Computed values

## ordered Ta0.5Nb0.5P (Pc, No. 7), Pc chemical order, 75% hetero-pairs
PET-OMAD-S (machine-learned potential) results
total-energy difference E − E(ordered C2): 0.210 meV/atom